Simulation summary

Crystal & Space group & Method & Remark & Alloy formation enthalpy from the R3m parent compounds Ti$_2$AlN and Ti$_2$AlC [meV per atom] \\
\hline
Ti6Al3C2N & Cm & BLYP & doubtful: it includes the strain energy of another functional's geometry & -7.429 \\